Formula  Case  Functional  Remark  O 1s binding energy shift in the initial-state approximation, relative to the O mean in the pristine film [eV]  Initial-state O 1s core-level binding energy shift relative to the same atom in the defect-free structure [eV]
amorphous InGaZnO₄ generated with a cooling rate of 270 K/ps  O atom (bonded to 1 In and 2 Ga; to 1 In, 2 Ga and 1 Zn without the defect; 3.32 Å from the defect) at an O vacancy holding one H (charge -1; as H on metal; the missing O was bonded to 1 In, 1 Ga and 2 Zn; nearest metals Ga at 1.9 Å, In at 2.2 Å, Zn at 2.2 Å, Zn at 2.7 Å and Zn at 3.6 Å)  r²SCAN  not checked against measurements; a learned potential made the glass; it may ionize in a larger cell; metals trap two of the electrons, and in HSE06 such forms are almost never as stable as charge +1; without the cell's charged background, about 0.2 eV higher per unit of positive charge; with the core hole its sign may differ  0.01  -0.13